Computed values

Task: estimate the HSE06 result for a nearest-neighbor C(B)–V(B) pair in boron nitride [F4̄3m, No. 216] (charge -1, spin 1/2, about Cs symmetry, nucleus: C with 4 N at 1.40 to 1.55 Å, part of the defect, 4.05 Å from the atom with the most spin).
Answer: principal ¹³C hyperfine value (smallest in size) 0.38 MHz, principal ¹³C hyperfine value (middle in size) 0.40 MHz, principal ¹³C hyperfine value (largest in size) 1.51 MHz and core-polarization part of the isotropic ¹³C hyperfine coupling -0.10 MHz

Task: estimate the HSE06 result for C on Si's site next to C on Si's site in 3C-SiC [F-43m] (3C polytype, charge +1, spin 1/2, about Cs symmetry, nucleus: C with 4 C at 1.57 to 1.67 Å, part of the defect, 1.57 Å from the atom with the most spin).
Answer: principal ¹³C hyperfine value (smallest in size) -23.3 MHz, principal ¹³C hyperfine value (middle in size) -24.9 MHz, principal ¹³C hyperfine value (largest in size) -25.8 MHz and core-polarization part of the isotropic ¹³C hyperfine coupling 2.80 MHz

Q: What does HSE06 give for Be on C's site next to Mg on C's site in C [Fd-3m] (charge -1, spin 1/2, about Cs symmetry, nucleus: C with 3 C at 1.49 to 1.50 Å and 1 Mg at 2.01 Å, with the most spin)?
A: The principal ¹³C hyperfine value (smallest in size) is 69.8 MHz, the principal ¹³C hyperfine value (middle in size) is 70.5 MHz, the principal ¹³C hyperfine value (largest in size) is 238 MHz and the core-polarization part of the isotropic ¹³C hyperfine coupling is -64.9 MHz.